Within HSE06, an O vacancy with 2 of its neighboring O swapped for 2 N, near the a-Al2O3/a-InGaZn4O7 interface (0.2 Å from interface 1 on the amorphous Al2O3 side) (remark: one site in one model; the glass itself may hold the carrier; includes a wider rearrangement of the stack; this method missed its lab check) is found to have an ε(+4/+3) − E_VBM, a-InGaZn4O7 of 0.79 eV, an ε(+3/+2) − E_VBM, a-InGaZn4O7 of 1.61 eV and an ε(+2/0) − E_VBM, a-InGaZn4O7 of 1.95 eV.